Computed values

compound  symmetry  case  method  remark  result  observed
orthorhombic-I HfO2  -  shear strain of +3% between the [001] and [010] directions  HSE06  -  calculated smallest valence-to-conduction band gap at the same k-point 6.158 eV  unstrained HfO2 (phase not stated): smallest direct gap 5.9 eV
Pt3SeS3Te2  P3m1, No. 156  P3m1 site ordering, fraction of unlike pairs = 17%  HSE06+D3(BJ)  -  calculated band-gap energy 0.00 eV  -
InGa4PSb4  I-4, No. 82  in the unit cell of InAl4PSb4  HSE06  -  mean distance to the closest neighbouring atom 2.551 angstrom; avg. NN distance at the Ga site (4 neighbors) 2.604 angstrom  -
Cu2HgGeS4  Pmn21, No. 31  at a pressure of 12 GPa  PBEsol  -  photon energy at which the absorption coefficient reaches 10 μm⁻¹ 2.091 eV; power reflection coefficient at 589 nm 32.35 %; refractive index n (λ = 589 nm) 3.568; optical extinction coefficient at a wavelength of 589 nm 0.480; refractive index n (λ = 193 nm) 2.191; optical extinction coefficient at a wavelength of 193 nm 1.836  -
Ag2HfSe3  C2/m, No. 12  at a pressure of 2 GPa  PET-OMat-S (machine-learned potential)  -  volume 23.1 Å³/atom  -
TaFePt2  I4/mmm  spins parallel  TM  -  mean density of states in a window of roughly ±0.4 eV centred on EF 0.517 states/eV per atom; spin polarization near the Fermi level -40.78 %; largest atomic spin magnetic moment 2.376 μB  -
Hf4WMn5  P4/mmm, No. 123  -  PBEsol+DMFT  -  max. long-lived d moment (PM state) 0.727 μB; maximum short-time (τ = 0) d-shell moment 2.012 μB; quasiparticle mass renormalisation 1.478  -
FePt5  Cmmm, No. 65  -  LDA  -  mean density of states in a window of roughly ±0.2 eV centred on EF 1.084 states/eV per atom; spin polarization near the Fermi level -17.30 %; largest atomic spin magnetic moment 3.060 μB; magnetocrystalline anisotropy energy E_MCA (positive favors an easy axis) -0.265 meV atom⁻¹; magnetocrystalline anisotropy energy density (positive for an easy axis) -2.918 MJ/m³; atomic orbital magnetic moment (most magnetic element) 0.080 μB  -
Pb2CdO2I2  C2/m  -  vdW-DF-cx  -  enthalpy of formation -1.30 eV per atom  -
ZnY2Cu2  P4/mbm  -  vdW-DF2  doubtful: it includes the strain energy of another functional's geometry  enthalpy of formation -0.34 eV per atom  -
Ti5W4Al  P4/mmm, No. 123  -  EAM (force field)  without LO-TO splitting  highest phonon wavenumber at q = 0 (without LO–TO splitting) 270 cm⁻¹  -
Nb8Cu  I4/mmm, No. 139  -  PET-OMat-S (machine-learned potential)  -  GH 37.35 GPa; Young's modulus (Voigt–Reuss–Hill average) 104.4 GPa; C11 227.8 GPa; C12 144.6 GPa; C13 136.4 GPa; C33 237.2 GPa  -
HfPdSi  Pnma, No. 62  biaxially strained by +3% in the (001) plane  r2SCAN  -  strain energy 27.46 meV atom⁻¹; average in-plane stress (tensile positive) 8.742 GPa  -
Mn4P2O9  Pnma, No. 62  -  PBEsol+SOC  -  calculated band-gap energy 0.89 eV  -
Ba6MgAu  I4/mmm, No. 139  -  r2SCAN-L  -  calculated band-gap energy 0.00 eV  -
Co4P6N12S  I-43m  -  PBEsol  not the ground state  magnetic moment 0.52 μB/atom  -